Simulation summary

In₆Ga₂N₅As₃ (P3m1), neutral interstitial O, 48-atom supercell
functional: r2SCAN+D3(BJ)
remark: doubtful: the cells may differ in a second way, such as a distortion that only some of them made, so their differences needn't come from the stated change
density of states within about 0.4 eV of the Fermi level: 0.103 states/eV per atom

Y₃Zn₂Ga (P4/mmm), neutral interstitial O, 24-atom supercell
functional: OFR2
density of states within about 0.4 eV of the Fermi level: 0.660 states/eV per atom

ordered Mg₀.₅Zn₀.₅TiPd₂ (R3̄m), neutral missing Zn atom, 32-atom supercell
functional: LDA
density of states within about 0.4 eV of the Fermi level: 0.884 states/eV per atom

CuGe2As3 (Cm), S substituting for As (next to 2 Cu and 2 Ge), 1 in 15
functional: GGA-PBEsol
density of states within about 0.4 eV of the Fermi level: 0.193 states/eV per atom

Ca2GdYLi4Pb4 (C2/m)
functional: GGA-PBEsol
density of states within about 0.4 eV of the Fermi level: 0.476 states/eV per atom
spin polarisation near the Fermi level: -14.25 %
shear modulus (Hill average): 30.44 GPa
Young's modulus (Hill average): 72.26 GPa
highest zone-centre vibration of the computed cell: 383.8 cm⁻¹
largest spin moment on one atom: 7.039 μB

PdNi₂AuIn₆ (Pm)
functional: GGA-PBEsol
density of states within about 0.4 eV of the Fermi level: 0.275 states/eV per atom

Ta₃MoS₆Se₂ (Imm2)
functional: SOGGA
density of states within about 0.4 eV of the Fermi level: 0.537 states/eV per atom

Hf₂Nb₂WC₅ (R3m), N atom occupying a C lattice site (next to 3 Hf and 3 W), substitution level 1/20
functional: GGA-PBEsol
density of states within about 0.4 eV of the Fermi level: 0.284 states/eV per atom

Cu3Au-type Ni₃Sn, Ir atom occupying a Ni lattice site, substitution level 1/24
functional: GGA-PBEsol
density of states within about 0.4 eV of the Fermi level: 0.885 states/eV per atom

Mn₃Ir₂Pt₁₀Ga (Pmm2), dopants close together
functional: r²SCAN
density of states within about 0.4 eV of the Fermi level: 0.664 states/eV per atom
spin polarisation near the Fermi level: 19.24 %
net spin moment of the cell: 12.81 μB
largest spin moment on one atom: 4.124 μB
interaction energy of the pair (negative for attraction): -0.078 eV

Zr2InN (P63/mmc)
functional: TASK
density of states within about 0.4 eV of the Fermi level: 0.368 states/eV per atom

Ti₇MoCN₃ (Cm)
functional: GGA-PBEsol
density of states within about 0.4 eV of the Fermi level: 0.485 states/eV per atom

ordered LaCoGe₀.₅Si₀.₅ (P4mm), neutral Si interstitial, 24-atom supercell
functional: r²SCAN
density of states within about 0.4 eV of the Fermi level: 0.608 states/eV per atom
spin polarisation near the Fermi level: 2.55 %
net spin moment of the cell: 4.243 μB
largest spin moment on one atom: 1.086 μB

MgRhPdZn (F-43m), Ca substituting for Mg, 1 in 8
functional: r2SCAN+SOC
density of states within about 0.4 eV of the Fermi level: 0.293 states/eV per atom

BaNi₂Ge (R3̄m)
functional: HSEsol
density of states within about 0.4 eV of the Fermi level: 0.514 states/eV per atom

L10 manganese aluminum, Bi atom occupying a Mn lattice site, substitution level 1/16
functional: HSE
density of states within about 0.4 eV of the Fermi level: 0.391 states/eV per atom
spin polarisation near the Fermi level: -24.19 %
net spin moment of the cell: 56.31 μB
largest spin moment on one atom: 4.167 μB

TaNiGa (P31m)
functional: r2SCAN+SOC
density of states within about 0.4 eV of the Fermi level: 0.518 states/eV per atom

TaW₃S₇Se (Pm), neutral missing S atom (site 6 of 7), 24-atom supercell
functional: BEEF-vdW
density of states within about 0.4 eV of the Fermi level: 0.320 states/eV per atom

Ir₃CoCu₂Al₆ (Pmm2), Pd atom occupying a Cu lattice site (14-fold site), substitution level 1/8
functional: GGA-PBEsol
density of states within about 0.4 eV of the Fermi level: 0.372 states/eV per atom
spin polarisation near the Fermi level: -3.74 %
net spin moment of the cell: 1.614 μB
largest spin moment on one atom: 0.405 μB

RhCu₇ (Fm3̄m), neutral antisite Cu on the Rh sublattice, 32-atom supercell
functional: vdW-DF-cx
density of states within about 0.4 eV of the Fermi level: 0.398 states/eV per atom

Mn₃Al₉Ga (C2/m), dopant pair: middle
functional: r²SCAN
density of states within about 0.4 eV of the Fermi level: 0.392 states/eV per atom
spin polarisation near the Fermi level: -13.90 %
net spin moment of the cell: 10.71 μB
largest spin moment on one atom: 2.120 μB
interaction energy of the pair (negative for attraction): -0.001 eV

ScCo2ZnGe2 (P-3m1), Ni substituting for Co, 1 in 12
functional: LDA
density of states within about 0.4 eV of the Fermi level: 0.673 states/eV per atom

Mg₂Ni₃In (P6₃/mmc)
functional: HISS
density of states within about 0.4 eV of the Fermi level: 0.372 states/eV per atom

Ba₇Al₄Ge₉ (Fmm2), Sn atom occupying an Al lattice site (4-fold site), substitution level 1/8
functional: r²SCAN
density of states within about 0.4 eV of the Fermi level: 0.289 states/eV per atom